{"formula": "RbYHf2O6", "sg": "P21/m", "xc": "hybrid DFT (HSE06)", "computed band gap E_g [eV]": 5.86}
{"formula": "In11 N12 Zn1", "sg": "#157", "xc": "DFT (r2SCAN)", "computed band gap E_g [eV]": 0.00}
{"formula": "Sr2InAsO6", "sg": "P21/c", "xc": "hybrid DFT (HSE06)", "computed band gap E_g [eV]": 2.89}
{"formula": "gadolinium metaborate (GdB₃O₆)", "sg": "#146", "xc": "hybrid DFT (HSE06)", "computed band gap E_g [eV]": 6.68}
{"formula": "Cd7 P16 Tl1", "sg": "#1", "xc": "r²SCANh", "computed band gap E_g [eV]": 0.81}
{"formula": "F2 Nb4 O12 Sr3", "sg": "#15", "xc": "DFT (r2SCAN)", "computed band gap E_g [eV]": 4.26}
{"formula": "N4 Pb3 W1", "sg": "#217", "xc": "hybrid DFT (HSE06)", "computed band gap E_g [eV]": 1.56}
{"formula": "Ca5 O24 Tc6", "sg": "#5", "xc": "hybrid DFT (HSE06)", "computed band gap E_g [eV]": 0.05}
{"formula": "Ce2 Mo3 O12", "sg": "#113", "xc": "DFT (r2SCAN)", "computed band gap E_g [eV]": 0.63}
{"formula": "Ga20 O40 Pd1 Sn4", "sg": "#12", "xc": "r²SCANh", "computed band gap E_g [eV]": 3.15}
{"formula": "chalcopyrite ZnSiSb₂", "xc": "hybrid DFT (HSE06)", "computed band gap E_g [eV]": 1.17}
{"formula": "In2 P4 Sn1 Zn1", "sg": "#121", "xc": "DFT (r2SCAN)", "computed band gap E_g [eV]": 1.07}